Calculated properties

When AlSb2Se2Cl4 [P-1, #2] is calculated with r²SCAN+rVV10, the electrons per atom (filled shells, Al 3p) is 1.5, the electrons per atom (filled shells, Sb 5s) is 1.9, the band centre from the valence band top (filled shells, Sb 5s) is -8.48 eV, the electrons per atom (filled shells, Sb 5p) is 2.5, the electrons per atom (filled shells, Se 4p) is 4.3 and the band centre from the valence band top (filled shells, Se 4p) is -2.92 eV.
We ran DFT-r2SCAN on Ca8N [Fm-3m] and found that its electrons per atom (filled shells, N 2p) is 4.9 and its band centre from the Fermi level (filled shells, N 2p) is -2.84 eV.